{"compound": "amorphous LaAlO₃ network", "system": "reaction Al-O + H2O → Al-OH + H-O of one molecule with one Al-O bond, at one 1.76 Å bond picked for a low transition state and for a low product, with the attacked Al bonded to 4 O, and the leaving O to 2 Al and 1 La at angles of 95° and 121° to the bond, in the product", "method": "r2SCAN+rVV10", "remark": "a learned potential made the glass; other bonds change too; the attacked bond doesn't fully break", "Al(attacked)–O(leaving) distance [Å]": 1.92, "r(Al_attacked–O_molecule) [Å]": 1.86, "d(O_molecule–H_transferred) [Å]": 2.74, "O(leaving)–H(transferred) distance [Å]": 1.02}